According to HSE06 hybrid DFT, C on O's site next to Fe on Ga's site in β-Ga2O3 (C2/m) (charge +3, spin 2, on the Ga site with 6 O at a mean 2.00 Å and the O site with 3 Ga at a mean 1.87 Å, about Cs symmetry, nucleus: O with 3 Ga at 1.93 to 2.03 Å and 1 Fe at 1.97 Å, 1.97 Å from the atom with the most spin, mean of 2 alike) has an isotropic hyperfine interaction with the oxygen-17 nucleus of -8.18 MHz, a ¹⁷O anisotropic HFCC A_aniso (A∥ = A_iso + 2A_aniso) of -1.57 MHz, a site spin magnetisation (Voronoi-cell integration) of 0.071 electrons, a s-projected spin magnetization within the atom's PAW sphere of 0.004 electrons and a PAW-sphere p spin population of the atom of 0.045 electrons.